When the lithium manganese oxide Li6MnO4 [No. 137] is calculated with HSE06, the maximum local magnetic moment is 3.97 Bohr magnetons, the spontaneous magnetization is 0.00 T and the energy change from FM to the most stable non-FM ordering is -2 meV per magnetic atom.
When Fe2GaIrO6 [R3] is calculated with r2SCAN+U, the formation energy is -1.53 eV per atom.
We ran r2SCAN+rVV10 on the zinc cobalt sulfide ZnCoS2 [No. 122] and found that its V/N is 18.6 Å³/atom.
We ran r2SCAN on B2 PdAl and found that its V/N is 14.2 Å³/atom.
We ran HSE06 on the barium silver oxide Ba2AgO3 [No. 71] and found that its calculated lowest direct bandgap is 1.31 eV.
We ran r2SCAN+rVV10 on Lu2HgSiO6 [No. 134] and found that its magnetization M is 0.00 μB per atom.
When FeSi2P3 [No. 44] is calculated with PBEsol, the calculated bandgap energy is 0.00 eV.
When the zinc gold oxide Zn2AuO3 [No. 12] is calculated with r2SCAN, the formation energy is -1.10 eV per atom.
We ran r2SCAN on the silver scandium ruthenium oxide Ag2ScRuO5 [No. 107] and found that its V/N is 13.2 Å³/atom.
When NdCu3Fe4O12 [Im-3] is calculated with r2SCAN+U, the K0 is 209 GPa.
We ran HSE06 on Sr4Fe6PoO12Te [No. 107] and found that its calculated lowest direct bandgap is 2.36 eV and its calculated band-gap energy (incl. SOC) is 1.72 eV.
We ran r2SCAN on the (100) surface of FeO [P42/mmc] and found that its surface energy γ is 0.75 J/m2.